Relaxed structures from a DFT study of these cases:
- bulk polar (Pca21) HfO2; stress-free
- bulk rutile IrO2; stress-free
- a shorted capacitor of polar (Pca21) HfO2 (001) between O-ended IrO2(100) electrodes; 8 cation planes thick, rutile IrO2 strained to fit the film, abrupt single-domain model

They can include metastable forms, forms that only their symmetry keeps from distorting, and reference structures, such as a clean host or a free molecule. Many lattices were held, and may come from another functional. Learned potentials proposed many of the starting structures, and made any amorphous part.

A periodic stack of film and electrode (48 Hf, 30 Ir and 156 O atoms), relaxed in r2SCAN+rVV10 with its third lattice vector free:
234
Lattice="5.2214 0 0 0 15.0354 0 2.0783 -6.6929 32.5074" pbc="T T T"
Hf 2.576 7.532 0.005
O 4.018 1.229 0.93
O 1.175 6.269 0.936
O 1.478 11.421 0.894
O 1.773 14.086 0.878
O 4.201 8.679 0.966
O 4.401 3.827 1.055
O 4.038 11.198 1.123
O 4.429 13.687 1.12
O 3.749 6.246 1.15
O 1.837 3.297 1.308
O 1.545 8.798 1.369
Hf 3.002 -0.13 2.365
Hf 5.358 2.541 2.41
Hf 2.852 4.842 2.401
Hf 2.956 9.964 2.374
Hf 0.307 12.37 2.405
Hf 5.365 7.394 2.46
O 1.881 1.362 3.137
O 4.558 0.902 3.36
O 1.845 6.327 3.358
O 4.599 10.916 3.449
O 1.935 11.339 3.389
O 4.471 5.874 3.46
O 3.822 3.447 3.625
O 3.738 8.51 3.624
O 3.855 13.49 3.643
O 1.26 13.765 3.63
O 1.184 3.763 3.726
O 1.071 8.622 3.849
Hf 5.162 -0.265 4.935
Hf 2.502 2.377 4.896
Hf 5.135 4.787 5.033
Hf 2.494 7.426 4.957
Hf 2.562 12.453 4.984
Hf 5.142 9.779 5.052
O 3.402 0.76 5.741
O 0.823 1.377 5.758
O 0.848 11.405 5.837
O 3.409 5.796 5.85
O 0.833 6.359 5.89
O 3.424 10.82 5.857
O 1.504 -1.248 6.229
O 4.101 3.392 6.231
O 4.126 13.439 6.219
O 1.519 3.72 6.258
O 4.1 8.406 6.266
O 1.5 8.759 6.313
Hf 2.85 -0.233 7.475
Hf 5.472 2.417 7.477
Hf 2.836 4.763 7.508
Hf 5.455 7.418 7.541
Hf 2.843 9.766 7.528
Hf 5.458 12.429 7.503
O 4.587 0.76 8.245
O 1.957 1.398 8.315
O 4.57 10.788 8.34
O 1.956 11.408 8.329
O 4.55 5.778 8.357
O 1.947 6.385 8.366
O 3.874 -1.596 8.745
O 1.276 -1.249 8.769
O 3.878 3.407 8.805
O 1.251 3.76 8.815
O 3.872 8.418 8.83
O 1.265 8.763 8.829
Hf 5.147 -0.227 9.984
Hf 2.501 2.452 10.039
Hf 5.122 9.752 10.048
Hf 2.533 12.44 10.016
Hf 5.113 4.757 10.065
Hf 2.514 7.404 10.064
O 3.407 0.776 10.747
O 0.792 11.408 10.812
O 0.811 1.399 10.874
O 3.41 5.78 10.913
O 0.78 6.415 10.851
O 3.429 10.817 10.903
O 4.105 -1.572 11.231
O 1.47 -1.261 11.296
O 1.478 8.766 11.34
O 4.09 3.404 11.376
O 1.49 3.794 11.376
O 4.089 8.433 11.38
Hf 2.812 -0.193 12.454
Hf 5.399 12.415 12.5
Hf 5.51 2.475 12.608
Hf 5.449 7.393 12.589
Hf 2.812 9.739 12.575
Hf 2.89 4.751 12.661
O 4.544 0.803 13.309
O 1.89 11.404 13.284
O 1.973 1.404 13.392
O 4.618 5.744 13.431
O 1.965 6.427 13.396
O 4.436 10.885 13.548
O 3.828 -1.564 13.675
O 1.244 -1.291 13.822
O 3.956 3.359 13.949
O 1.34 3.801 13.941
O 3.847 8.408 13.923
O 1.22 8.795 13.861
Hf 5.096 -0.243 14.947
Hf 2.539 -2.612 14.957
Hf 2.508 2.433 15.202
Hf 2.453 7.41 15.159
Hf 4.995 9.698 15.165
Hf 5.087 4.691 15.253
O 3.443 5.795 15.826
O 6.219 1.146 15.862
O 1.141 11.143 15.901
O 3.955 -1.483 16.103
O 3.644 0.949 16.174
O 1.359 -1.43 16.347
O 6.216 6.148 16.256
O 1.154 8.637 16.302
O 3.716 11.089 16.251
O 3.886 3.475 16.522
O 1.293 3.561 16.455
O 3.811 8.523 16.498
Hf 5.186 -2.628 17.389
Hf 2.333 9.98 17.428
Hf 5.204 2.07 17.502
Hf 2.647 -0.362 17.596
Hf 2.53 4.903 17.622
Hf 5.439 7.45 17.802
O 5.778 10.761 18.336
O 1.671 1.16 18.419
O 3.907 6.119 18.366
O 3.717 -1.77 18.538
O 1.933 8.355 18.587
O 4.228 0.741 18.802
O 5.233 3.438 18.816
O 6.29 -1.619 18.933
O 6.372 5.884 18.981
O 2.684 3.531 19.151
O 2.928 10.849 19.184
O 4.575 8.425 19.354
Ir 2.829 1.68 20.044
Ir 6.48 -3.398 20.08
Ir 4.671 -0.874 20.069
Ir 6.325 4.155 20.194
Ir 4.65 6.594 20.217
Ir 2.916 9.088 20.192
O 3.036 -0.117 20.904
O 4.881 -2.612 20.967
O 6.542 9.885 20.999
O 6.538 2.422 21.058
O 4.747 4.842 21.08
O 3.036 7.318 21.057
O 2.223 -2.602 21.592
O 5.684 -0.089 21.568
O 3.9 2.34 21.607
O 2.167 4.861 21.683
O 5.635 7.337 21.738
O 3.93 9.894 21.658
Ir 3.836 -3.334 22.463
Ir 2.076 -0.829 22.457
Ir 5.519 1.636 22.505
Ir 5.539 9.156 22.51
Ir 3.753 4.098 22.551
Ir 2.041 6.609 22.566
O 5.438 -4.082 23.335
O 3.709 -1.544 23.327
O 1.932 0.922 23.374
O 5.375 3.384 23.422
O 3.643 5.868 23.428
O 1.917 8.405 23.372
O 2.823 -4.078 23.982
O 6.314 -1.56 23.995
O 4.546 0.927 24.041
O 4.544 8.407 24.028
O 2.772 3.394 24.078
O 6.263 5.889 24.081
Ir 6.425 -3.343 24.851
Ir 4.699 -0.844 24.892
Ir 2.919 1.626 24.929
Ir 4.644 6.627 24.918
Ir 2.917 9.159 24.851
Ir 6.379 4.117 24.951
O 6.517 -5.141 25.689
O 4.775 -2.637 25.684
O 3.019 7.382 25.745
O 3.066 -0.151 25.77
O 6.521 2.34 25.817
O 4.756 4.848 25.806
O 3.898 -5.133 26.339
O 2.159 -2.604 26.408
O 5.634 7.352 26.427
O 5.696 -0.166 26.468
O 3.915 2.336 26.48
O 2.16 4.861 26.469
Ir 3.781 -3.354 27.2
Ir 5.51 9.17 27.204
Ir 2.133 -0.86 27.341
Ir 3.775 4.124 27.346
Ir 2.043 6.666 27.291
Ir 5.547 1.607 27.351
O 5.525 -3.989 27.844
O 1.924 8.489 28.088
O 3.778 -1.615 28.205
O 1.97 0.91 28.222
O 5.406 3.397 28.197
O 3.66 5.942 28.152
O 4.521 8.49 28.738
O 2.878 -4.099 28.77
O 4.546 0.86 28.84
O 6.266 5.963 28.801
O 2.779 3.431 28.868
O 6.521 -1.573 28.953
O 5.329 -3.874 29.255
Ir 4.679 6.736 29.634
Ir 2.922 -5.859 29.663
Ir 6.387 4.219 29.707
Ir 4.881 -0.847 29.769
Ir 2.979 1.672 29.751
Ir 6.919 -3.185 30.029
O 3.009 7.358 30.499
O 4.708 4.965 30.586
O 6.622 2.511 30.714
O 6.656 -5.043 30.928
O 3.341 -0.06 30.855
O 5.502 -2.333 31.191
O 5.983 0.046 31.161
O 5.698 7.429 31.231
O 3.12 -2.791 31.377
O 3.881 2.416 31.38
O 7.073 4.979 31.379
O 3.761 -5.495 31.562
Hf 4.923 -4.044 32.224
Hf 7.168 -1.328 32.196
Hf 2.105 8.291 32.156
Hf 5.11 5.857 32.447
Hf 2.34 3.3 32.464
